{"compound": "C14H11BrClNO", "space_group": "P-1", "method": "r2SCAN+rVV10 shifted to the HSE06 gap", "refractive index for 589 nm light polarised at an angle of 36° to the a-axis": 1.59, "index of refraction at 35° to the b-axis for a wavelength of 589 nm": 2.01, "refractive index (589 nm, 44° from c)": 2.53}
{"compound": "NaTlOsCl6", "space_group": "C2, #5", "method": "r2SCAN+rVV10 shifted to the HSE06 gap", "RI at 589 nm (along b)": 2.07, "refractive index for 589 nm light polarised at an angle of 5° to the a-axis": 2.15, "RI at 589 nm (close to the ab-plane normal)": 2.29}